Computed values

Within PBE, Y2Cu9Co3As7 (P-6) is found to have a magnetic moment per atom of 0.00 Bohr magnetons per atom.
Within PBEsol, Pt6GeSi (P4/mmm) (pressure: 1.5 GPa) is found to have a mean atomic volume of 14.7 Å³ per atom.
Pb2SnGe (P-4m2) (-1% uniaxial strain along [110]) was studied in LAK, where its calculated bandgap energy equals 0.00 eV.
Within PET-OMAD-S (machine-learned potential), AgCuSn (I4mm) is found to have a mean atomic volume of 17.3 Å³ per atom.
Within HSE06, FeHfO3 (R-3) is found to have a maximum local spin moment of 3.507 μB.
Within GFN1-xTB (tight binding), Ti8CN7 (Cmmm) (+1% equibiaxial strain in (001)) is found to have a strain energy per atom of 2.548 meV/atom and an average in-plane stress (σxx + σyy)/2 (tensile > 0) of 3.679 GPa.
Within PBEsol, W4VN5 (I4/m) is found to have a mean atomic volume of 9.9 Å³ per atom.
CuSnO2 (P4mm) (-3% uniaxial strain along [100]) was studied in r2SCAN+D3(BJ), where its DOS near EF (about ±0.2 eV) equals 0.347 states/eV per atom and its ⟨vF⟩ equals 3.938 10⁵ m/s.